Mo(110), with half a layer of O in threefold hollows (2×1), gain peak (mostly the up-and-down vibration of H bonded to three Mo) in the infrared difference spectrum (after less before, reacting groups only, field normal to the surface, 20 cm-1 line width) of the step H2O → OH* + H* (H2O dissociates at a bond to H), 1.1 nm² cell by r2SCAN+rVV10 (remark: such values missed their lab check in r2SCAN+rVV10; the product may have lower forms) -> ω_harm 1394 cm-1
a-InGaZnO₄ with 6.9 surface OH sites per nm², band of the antisymmetric C-H stretch of CH3 bonded to Ga (2 modes per cell) at the reacting site after the step O-GaMe2* + H2O → O-GaMe(OH)* + CH4 (earlier: GaMe3 binds at O-H and loses Me as CH4), cell area 1.2 nm² by r2SCAN+rVV10 (remark: such values missed their lab check in r2SCAN+rVV10; one small patch, and a learned potential made the glass; the product may have lower forms) -> ω_harm (intensity-weighted mean) 3128 cm-1, anharmonic frequency (Morse estimate) 3001 cm-1, harmonic wavenumber with deuterium substituted for hydrogen 2315 cm-1
(0001)-oriented β-Si₃N₄ with 6.0 NH₂ and 6.0 NH surface species per nm², band of the bend of NH bonded to two Si (one mode per cell) at the reacting site after the step N-HfCl(NH2)2* + NH3 → N-Hf(NH2)3* + HCl (earlier: HfCl4 binds at N-H and loses Cl as HCl, then NH3 replaces the grafted group's Cl with NH2, releasing HCl (twice)), cell area 1.5 nm² by r2SCAN+rVV10 (remark: such values missed their lab check in r2SCAN+rVV10; the product may have lower forms) -> ω_harm 1188 cm-1, harmonic wavenumber with deuterium substituted for hydrogen 1016 cm-1
(101)-oriented alpha-cristobalite SiO₂ with 4.9 Q3 Si-OH surface sites per nm², band of the O-H stretch of weakly hydrogen-bonded OH bonded to Si (one mode per cell) at the reacting site after the step O-H* + Ru(EtCp)(dmpd) → O-Ru(dmpd)* + EtCpH (dmpd = 2,4-dimethylpentadienyl), cell area 1.6 nm² by rev-vdW-DF2 (remark: such values missed their lab check in r2SCAN+rVV10; the product may have lower forms) -> ω_harm 3240 cm-1
bare Ru(0001), band of the C-O stretch of CO bonded to W (the higher in wavenumber of 2 such; one mode per cell) at the reacting site after the step W(CO)6 → W(CO)5* + CO*, 1.0 nm² cell by DFT (PBEsol) (remark: such values missed their lab check in r2SCAN+rVV10; the product may have lower forms) -> ω_harm 2068 cm-1
HfO₂ (hafnium oxide) (space group Pca2₁, orthorhombic), N-H pair (N_{O}–Hᵢ), charge +2, at a 3-fold site of O, C1 symmetry, local vibrational mode: the 3rd highest of 4, a bend or wag of H across its bond to N by HSE06 at r2SCAN's lattice -> harmonic vibrational wavenumber 911 cm-1
pristine Ir(111) slab, band of the rock of CH3 bonded to C (mixed with the twist of CH2 bonded to C and Ir; twist of CH2 bonded to C and Zn; the highest in wavenumber of 3 such; 2 modes per cell) at the reacting site after the step ZnEt2 → ZnEt* + Et*, cell area 1.0 nm² by rev-vdW-DF2 (remark: such values missed their lab check in r2SCAN+rVV10; the product may have lower forms) -> ω_harm (intensity-weighted mean) 1195 cm-1
AlN(101̄0) slab with a single H adsorbed on every top-layer N and a single OH on every top-layer Al, band of the antisymmetric C-H stretch of CH3 bonded to Si (6 modes per cell) at the reacting site after the step O-H* + SiMe3(NMe2) → O-SiMe3* + HNMe2, cell area 0.9 nm² by rev-vdW-DF2 (remark: the product may have lower forms) -> ω_harm (intensity-weighted mean) 3000 cm-1
4H-silicon carbide, Mg-F pair (Mg_{Si}–Fᵢ), 4H polytype, charge 0, Cs symmetry, local vibrational mode: the 3rd highest of 6, in a phonon gap by HSE06 at r2SCAN's lattice (remark: its lab check passed, but had no case like this) -> harmonic vibrational wavenumber 713 cm-1
otherwise H-covered Ge(110), band of the bend of GeH bonded to three Ge (mixed with the Ge-B stretch of BH2 bonded to Ge; 7 modes per cell) at the reacting site after the step BH3(g) → BH2* + H* (at two bonded surface atoms (bare Ge and bare Ge)), 1.4 nm² cell by r2SCAN+rVV10 (remark: the product may have lower forms) -> ω_harm (intensity-weighted mean) 571 cm-1, harmonic wavenumber with deuterium substituted for hydrogen 425 cm-1
hexagonal lanthanum oxide, La-site Si, charge -1, Cs symmetry, local vibrational mode: the 2nd highest of 2 by HSE06 at r2SCAN's lattice (remark: its lab check passed, but had no case like this; the structure may be metastable in r2SCAN) -> harmonic vibrational wavenumber 669 cm-1
2H-molybdenum disulfide, N-W pair (N_{S}–W_{Mo}), 2H polytype, at the measured lattice, charge 0, Cs symmetry, local vibrational mode: the 3rd highest of 3 by hybrid DFT (HSE06) -> harmonic vibrational wavenumber 554 cm-1
MgO (magnesium oxide), B-Ti pair (B_{Mg}–Ti_{Mg}), charge +3, Cs symmetry, local vibrational mode: the highest of 4 by RPBE at r2SCAN's lattice (remark: its lab check passed, but had no case like this) -> harmonic vibrational wavenumber 1141 cm-1
ZnO (zinc oxide), Ag-Si pair (Ag_{Zn}–Si_{Zn}), charge +1, C1 symmetry, local vibrational mode: the 2nd highest of 5 by DFT (r2SCAN) (remark: its lab check passed, but had no case like this) -> harmonic vibrational wavenumber 826 cm-1, harmonic frequency with the defect's ²⁸Si replaced by ³⁰Si 814 cm-1
otherwise H-covered Si(110), band of the Ge-Cl stretch of Cl bonded to Ge (one mode per cell) at the reacting site after the step SiH2Cl2(g) → SiH2Cl* + Cl* (at two bonded surface atoms (bare Ge and bare Ge)), 1.3 nm² cell by rev-vdW-DF2 (remark: the product may have lower forms; less sure, as it couples to atoms that were held) -> ω_harm 347 cm-1
hydroxylated α-Al2O3(0001), with 15.3 bridging OH per nm², band of the antisymmetric deformation of CH3 bonded to Al (4 modes per cell) at the reacting site after the step O-SiMe3* + AlMe3 → O-AlMe2* + SiMe4 (earlier: SiMe3(NMe2) binds at O-H and loses NMe2 as HNMe2), 1.4 nm² cell by DFT (PBEsol) (remark: such values missed their lab check in r2SCAN+rVV10; the product may have lower forms) -> ω_harm (intensity-weighted mean) 1401 cm-1
zinc-blende GaAs (space group F-43m), Mg on Ga's site next to O on As's site, charge 0, Cs symmetry, local vibrational mode: the 2nd highest of 4 by HSE06 at r2SCAN's lattice -> harmonic wavenumber for a supercell of 64 lattice sites with single-k-point sampling 455 cm-1
monoclinic zirconia (space group P2₁/c, monoclinic), C-Si pair (C_{O}–Si_{Zr}), charge +3, at a 3-fold site of O, C1 symmetry, local vibrational mode: the 2nd highest of 3, mainly a stretch of O-C by HSE06 at r2SCAN's lattice (remark: its lab check passed, but had no case like this) -> harmonic vibrational wavenumber 1129 cm-1
bare rutile SnO₂(110), band of the antisymmetric Sn-O stretch of O bonded to Hf and three Sn (the lower in wavenumber of 2 such; one mode per cell) at the reacting site after the step HfCl4 → HfCl3* + Cl*, cell area 1.3 nm² by rev-vdW-DF2 (remark: such values missed their lab check in r2SCAN+rVV10; the product may have lower forms; less sure, as it couples to atoms that were held) -> ω_harm 495 cm-1
bare Cu(111), gain peak (mostly the rock of CH3 bonded to N) in the infrared difference spectrum (after less before, reacting groups only, field normal to the surface, 20 cm-1 line width) of the step SiMe3(NMe2) → SiMe3* + NMe2*, 0.9 nm² cell by r2SCAN+rVV10 (remark: such values missed their lab check in r2SCAN+rVV10; the product may have lower forms) -> ω_harm 1212 cm-1